First-principles data

| Crystal | Space group | System | Theory | Remark | Energy of substitution [eV] |
|---|---|---|---|---|---|
| orthorhombic YCu3Ga2 | Cmmm | copper-site silver (8-fold site), 1 in 18 | r²SCAN | - | 0.5 |
| hexagonal ScAs (scandium arsenide) | P63/mmc | scandium-site titanium, 1 in 16 | GGA-PBEsol | - | 0.9 |
| Ba3HfTi2O9 | P-3m1 | Sb substituting for Ti, 1 in 6 | r²SCAN | - | 6.3 |
| monoclinic Rb2NbBr2I4 | C2/m | iodine-site tellurium (3-fold site), 1 in 16 | GGA-PBEsol | - | 0.9 |
| kesterite CZTS | - | zinc-site scandium, 1 in 4 | HSE | doubtful: it includes the strain energy of another functional's geometry | -1.1 |
| rhombohedral Ba4PtO6 | R-3c | platinum-site rhodium, 1 in 4 | r2SCAN+rVV10 | - | -0.2 |
| rock-salt zirconium nitride | Fm-3m | zirconium-site rhodium, 1 in 16 | optB88-vdW | doubtful: it includes the strain energy of another functional's geometry | 4.7 |
| hexagonal Sc2SbSe | P-6m2 | antimony-site bismuth, 1 in 12 | HSE | - | 0.7 |
| tetragonal Pd5ZnP | P4/mmm | phosphorus-site sulfur, 1 in 4 | GGA-PBEsol | - | 1.0 |
| romarchite (tin monoxide) | - | tin-site lutetium, 1 in 16 | r2SCAN+D3(BJ) | - | -3.3 |
| trigonal HfSTe | P-3m1 | tellurium-site iodine, 1 in 8 | r2SCAN-L | doubtful: it includes the strain energy of another functional's geometry | -0.1 |
| AuAl | I4/mcm | Ni substituting for Al, 1 in 16 | WC | doubtful: it includes the strain energy of another functional's geometry | 1.6 |